Simulation summary

Formula	Space group	Case	Functional	Remark	Solute–vacancy binding energy (positive = attractive) [eV]
hexagonal titanium silicon carbide	#194	vacancy-assisted niobium migration, substitutional on the Si site, paired with V_Si	r²SCAN	not checked against measurements	-0.04